YRhAl₅ (P4/mmm) / vdW-DF3-opt2 (remark: doubtful) / density of states within about 0.4 eV of the Fermi level: 0.250 states/eV per atom
CrB-type zirconium monosilicide, Bi replacing Si, 1/12 substitution / r2SCAN+rVV10 / density of states within about 0.4 eV of the Fermi level: 0.384 states/eV per atom
Mg₄AuCu (I422) / r2SCAN+SOC / density of states within about 0.4 eV of the Fermi level: 0.333 states/eV per atom
YCu₄ (Fmmm) / r2SCAN+SOC / density of states within about 0.4 eV of the Fermi level: 0.435 states/eV per atom